Calculated properties

Q: What does HSE give for FeCo3Pd2 (P3m1)?
A: The calculated bandgap energy is 0.00 eV.

Q: What does r2SCAN+rVV10 give for the (1 0 0) surface of NbNiSi (P4/nmm) (slab thickness = 8.8 Å)?
A: The calculated bandgap energy is 0.00 eV.

Task: estimate the r²SCAN result for Pb4CdSe3Te2 (C2/m).
Answer: calculated bandgap energy 0.85 eV

Task: estimate the HSE12 result for the (1 1 0) surface of ordered Ga0.5Al0.5Bi (I-42d) (slab thickness = 9.0 Å).
Answer: calculated bandgap energy 1.06 eV

Task: estimate the vdW-DF3-opt1 result for YTaN2 (P63/mmc).
Answer: calculated bandgap energy 0.00 eV

Q: What does TM give for a slab cut parallel to the (010) plane of VRh5 (thickness ~11 Å, Ru replacing the outermost Rh atoms)?
A: The calculated bandgap energy is 0.00 eV.

Q: What does r²SCAN give for the (1 0 0) surface of Zr2NbSi2 (P4/mbm) (slab thickness = 10.3 Å)?
A: The calculated bandgap energy is 0.00 eV.

Q: What does GGA-PBEsol give for a slab cut parallel to the (001) plane of Sc3GeS2 (approx. thickness: 11 Å, orientation: {110} (parent cubic basis), substitution: Y for outermost Sc)?
A: The calculated bandgap energy is 0.00 eV.

Q: What does HSE give for Zr2PdSe6 (C2/m)?
A: The calculated bandgap energy is 0.00 eV.

Q: What does r²SCAN give for Cs2MgCl4 (I4/mmm)?
A: The calculated bandgap energy is 5.64 eV.

Q: What does MVS give for TiMoN (P4/nmm)?
A: The calculated bandgap energy is 0.00 eV.

Q: What does HSE give for Ni2Si (P-62m)?
A: The calculated bandgap energy is 0.00 eV.
Experiment gives Ni2Si (Pnma) a band gap of 0 eV (metallic, no gap).